DFT results

| Formula | Space group | System | Method | Remark | Result |
|---|---|---|---|---|---|
| Ru | Fm-3m | in compression along [100], other stresses relaxed | RPBE | past the first instability in r2SCAN | true stress in compression at 10% strain 36.5 GPa; true stress in compression at 12% strain 41.8 GPa; true stress in compression at 14% strain 44.2 GPa; true stress in compression at 14.5% strain 44.4 GPa; true stress in compression at 15% strain 44.3 GPa; true stress in compression at 15.5% strain 43.6 GPa |
| PtAl2 | Fm-3m | fluorite-type structure, in compression along [110], other stresses relaxed | RPBE | past the first instability in r2SCAN | true stress in compression at 6% strain 3.39 GPa; true stress in compression at 6.7% strain 3.44 GPa; true stress in compression at 7% strain 3.44 GPa; true stress in compression at 7.5% strain 3.36 GPa; true stress in compression at 8% strain 3.23 GPa |
| TaAl3 | I4/mmm | D022 structure, in compression along [110], other stresses relaxed | r2SCAN meta-GGA | past the first instability in r2SCAN | true stress in compression at 26% strain 270.9 GPa; true stress in compression at 28% strain 320.1 GPa; true stress in compression at 30% strain 374.8 GPa |
| GeTe | R3m | polar rhombohedral structure, in compression along [0001], other stresses relaxed | r2SCAN meta-GGA | past the first instability in r2SCAN | true stress in compression at 8% strain 3.07 GPa; true stress in compression at 10% strain 4.10 GPa; true stress in compression at 12% strain 5.00 GPa; true stress in compression at 14% strain 5.37 GPa; true stress in compression at 16% strain 6.02 GPa; true stress in compression at 18% strain 6.32 GPa |
| ZrN | Fm-3m | in compression along [111], other stresses relaxed | r2SCAN meta-GGA | - | true stress in compression at 0.8% strain 2.61 GPa; true stress in compression at 2% strain 6.55 GPa; true stress in compression at 4% strain 13.3 GPa; true stress in compression at 6% strain 20.7 GPa; true stress in compression at 8% strain 28.1 GPa; true stress in compression at 10% strain 35.0 GPa |
| SiC | F-43m | in compression along [110], other stresses relaxed | r2SCAN meta-GGA | past the first instability in r2SCAN | true stress in compression at 24% strain 121.8 GPa |